{"compound": "Pd_4 on clean distorted-cubic TaN(100)", "system": "most stable three-dimensional or standing geometry", "method": "PBEsol", "remark": "a soft, vacancy-free slab, unlike the real crystal", "closest Pd···Pd contact within the cluster [Å]": 2.55, "shortest adsorbate–N(surface) distance [Å]": 2.03, "Bader net charge on the supported cluster (positive = electron-deficient) [e]": -0.90, "net Hirshfeld spin moment of the cluster [μ_B]": 0.0, "binding energy of the cluster to the surface, relative to the free cluster in the same frozen geometry (positive if bound) [eV]": 7.76}